Computed values

rVV10 gives Bi2PbS4 [R-3m] a lowest optical phonon frequency at Γ (imaginary shown as negative) of 30.67 cm-1. PBEsol predicts that AgIn2Sb [Cm] has a lowest optical phonon frequency at Γ (imaginary shown as negative) of 16.49 cm-1. PBEsol gives Cd6S5Se [C2/m] a lowest optical phonon frequency at Γ (imaginary shown as negative) of -35.22 cm-1. Stillinger-Weber (force field) gives Cd5STe4 [I-4] (+2.25% shear strain between [001] and [110]) a lowest optical phonon frequency at Γ (imaginary shown as negative) of 73.41 cm-1. PET-OMAD-S (machine-learned potential) gives AsGeLa2Pd2 [P-6m2] (at p = 4 GPa) a lowest optical phonon frequency at Γ (imaginary shown as negative) of -52.70 cm-1. PET-MAD-S 1.6 (machine-learned potential) gives AlMoRu [I4mm] a lowest optical phonon frequency at Γ (imaginary shown as negative) of 205.1 cm-1. r²SCAN predicts that Na2AcLuTe4 [P2/m] has a lowest optical phonon frequency at Γ (imaginary shown as negative) of 41.62 cm-1. r²SCAN predicts that AgAlSe2 [P3m1] (+0.5% uniaxial strain along [1-100]) has a lowest optical phonon frequency at Γ (imaginary shown as negative) of 40.63 cm-1. r²SCAN gives Ca2CuO3 [Immm] (-2% biaxial strain in the (100) plane) a lowest optical phonon frequency at Γ (imaginary shown as negative) of 172.7 cm-1. rVV10 predicts that BrI5P3Rh3 [P31m] has a lowest optical phonon frequency at Γ (imaginary shown as negative) of 40.91 cm-1. PET-OMAD-S (machine-learned potential) predicts that W4AlGe [I422] (on the lattice of Ta4AlGe) has a lowest optical phonon frequency at Γ (imaginary shown as negative) of 87.82 cm-1. PBEsol predicts that Cs2S3Si [C2/m] (uniaxial strain ∥ [010]: -0.75%) has a lowest optical phonon frequency at Γ (imaginary shown as negative) of 28.73 cm-1, an average ε_∞ of 3.640 and a directionally averaged long-wavelength refractive index of 1.908.